{"compound": "beta1-Cu3Al", "system": "dilute-limit Bi incorporation", "method": "r²SCAN", "remark": "it replaces Al", "heat of solution at saturation [eV]": 2.01, "change of volume [Å³ per solute atom]": 14.3}
{"compound": "Ti6O", "space_group": "P-31c", "system": "dilute-limit Si incorporation", "method": "r²SCAN", "remark": "it replaces Ti", "heat of solution at saturation [eV]": 1.78, "change of volume [Å³ per solute atom]": -3.3}
{"compound": "monoclinic Nb6C5", "system": "dilute O atom occupying a C lattice site", "method": "r²SCAN", "heat of solution at saturation [eV]": 1.00, "change of volume [Å³ per solute atom]": -1.3}
{"compound": "Sr2IrO4", "space_group": "I41/acd", "system": "dilute Co solute", "method": "r²SCAN", "remark": "it replaces Ir", "heat of solution at saturation [eV]": 0.09, "change of volume [Å³ per solute atom]": -6.4}
{"compound": "CsCl-type ruthenium monosilicide", "space_group": "Pm-3m", "system": "dilute-limit Al incorporation", "method": "r²SCAN", "remark": "it replaces Si", "heat of solution at saturation [eV]": -0.16, "change of volume [Å³ per solute atom]": 0.4}
{"compound": "CuAl2-type diiron boride", "system": "dilute F atom occupying a B lattice site", "method": "r²SCAN", "heat of solution at saturation [eV]": 4.53, "change of volume [Å³ per solute atom]": 7.8, "solute moment [μB]": 0.2}
{"compound": "Pd16S7", "space_group": "I-43m", "system": "dilute W solute", "method": "r²SCAN", "remark": "it replaces Pd", "heat of solution at saturation [eV]": 1.32, "change of volume [Å³ per solute atom]": 1.4}
{"compound": "ordered Hf0.125Ti0.875N", "space_group": "Fm-3m", "system": "dilute-limit Ba incorporation", "method": "r²SCAN", "remark": "it replaces Ti", "heat of solution at saturation [eV]": 6.58, "change of volume [Å³ per solute atom]": 19.1}